Computed values

Within HSE06 (partly with r2SCAN force constants) + T-matrix and Boltzmann transport, a Ru atom occupying a Si lattice site in 4H-SiC [P6_3mc] (4H polytype, hexagonal Si site, neutral charge state, defect concentration 1 × 10²⁰ cm⁻³, T = 300 K, within the RTA) (remark: the same calculation in r2SCAN missed its lab check; from a small supercell, whose images affect the defect strongly) is found to have a phonon frequency f_50 at 50% of the accumulated κph of 2.6 THz and a phonon MFP Λ at κ_cum/κL = 50% of 1300 nm.

an adlayer of atomic P on Rh(211) (1.07 nm² cell) was studied in rev-vdW-DF2, where its work function at a coverage of 13.1 per nm² equals 5.04 eV and its average Bader charge per adsorbate at a coverage of 13.1 nm⁻² equals 0.08 e.

vacant O site near the boundary between non-crystalline La2O3 and non-crystalline HfO2 (0.5 Å into the amorphous La2O3 from interface 1, total charge +1, reaction: H in the O vacancy → the vacancy + H on a nearby anion) was studied in r2SCAN + transition-state theory with a kT/h prefactor (remark: one path at one site in one model; may include a change elsewhere in the stack; a lower spin state wasn't relaxed; not checked against measurements), where its log₁₀ of the forward reaction rate (s⁻¹) including zero-point energy at 125 °C equals -25.4, its log₁₀ of the forward reaction rate (s⁻¹) including zero-point energy at 400 °C equals -9.5, its common logarithm of the zero-point-corrected back-reaction rate in s⁻¹ at 125 °C equals 8.7 and its common logarithm of the zero-point-corrected back-reaction rate in s⁻¹ at 400 °C equals 10.6.

a near-interface trivalent carbon defect (C in place of a top-layer Si, bound to three C) in model 4 of the polar-face SiO2/4H-SiC stack (0.9 Å into the 4H-SiC from interface 1, the Si face, (0001), of 4H-SiC against SiO2, total charge 0, reaction: C-H + HF → C-F + H2) was studied in HISS + transition-state theory with a kT/h prefactor (remark: one path at one site in one model; an end point may not be fully relaxed; more than one step, with one saddle converged; a lower spin state wasn't relaxed; not checked against measurements), where its log₁₀ of the forward reaction rate (s⁻¹) including zero-point energy at 125 °C equals -36.7, its log₁₀ of the forward reaction rate (s⁻¹) including zero-point energy at 400 °C equals -16.2, its common logarithm of the zero-point-corrected back-reaction rate in s⁻¹ at 125 °C equals -25.9 and its common logarithm of the zero-point-corrected back-reaction rate in s⁻¹ at 400 °C equals -9.8.